{"compound": "Si-I", "system": "C–C defect pair (C_Si–C_i), charge -1, spin 1/2, about C2v symmetry, nucleus: Si with 1 C at 1.85 Å and 3 Si at 2.34 to 2.43 Å, 2.77 Å from the atom with the most spin, mean of 2 alike", "method": "PBEsol on HSE06 geometries", "remark": "the isotropic part lacks core polarization", "²⁹Si Fermi contact term [MHz]": -114, "silicon-29 dipolar hyperfine coupling constant (A∥ − A_iso)/2 [MHz]": -4.39}